We ran DFT (PBE) on monoclinic GaAlO3 (Cc, #9) and found that its formation energy is -2.33 eV per atom. We ran RPBE on monoclinic TiHf2VO8 (P2, #3) (remark: doubtful: it includes the strain energy of another functional's geometry) and found that its formation energy is -2.95 eV per atom. We ran DFT-LDA on MnNiAl2 (P4/mmm) and found that its formation energy is -0.44 eV per atom. We ran PBE+U on triclinic FeZn7Ge4O16 (P-1, #2) and found that its formation energy is -1.89 eV per atom.